DFT results

Compound  System  Method  Remark  Result
a bilayer of GaSe-type Ga2SSe (Se-Ga-Ga-S from the bottom) on HfS2 midway between AbC AbbA and AbC BccB stacking  sites lettered from the bottom, anions in capitals, strained to a common lattice  HSE06-D3(BJ) on r2SCAN+rVV10 geometries  not checked against measurements  potential step (top vacuum minus bottom vacuum) -196.0 mV
ZrSSe (S-Zr-Se upward) on ZrS2, AbC CaB stacked heterobilayer  site letters run upward, cations lowercase and anions uppercase, layers constrained to equal in-plane lattice constants  HSE06-D3(BJ) on r2SCAN+rVV10 geometries  not checked against measurements  potential step (top vacuum minus bottom vacuum) -45.1 mV
ZrSSe (S-Zr-Se upward) on SnS2, AbC AcB stacked heterobilayer  site letters run upward, cations lowercase and anions uppercase, layers constrained to equal in-plane lattice constants  rev-vdW-DF2  not checked against measurements  potential step (top vacuum minus bottom vacuum) 31.7 mV; wavenumber of the rigid-layer shear mode 14.4 cm^-1; rigid-layer LBM frequency 33.2 cm^-1
bilayer of H-WSTe (S-W-Te from the bottom) in AbA AcA stacking  stacking sequence read from the bottom up, capital letters denote anions  rev-vdW-DF2  not checked against measurements; rough, as the gap is nearly or fully closed  potential step (top vacuum minus bottom vacuum) 2648.4 mV